* wurtzite aluminium nitride, Na-on-Al substitution, charge +2, spin 1, about C3v symmetry, nucleus: N with 3 Al at 1.89 to 1.92 Å and 1 Na at 2.21 Å, with the most spin, mean of 3 alike: PBEsol on HSE06 geometries (remark: the ground state is unsure; may be spin-contaminated) isotropic ¹⁴N hfcc 6.54 MHz, ¹⁴N anisotropic hyperfine constant b (A∥ = a + 2b) 13.8 MHz, ¹⁴N NQCC 4.26 MHz, Voronoi atomic spin population ρ 0.600 electrons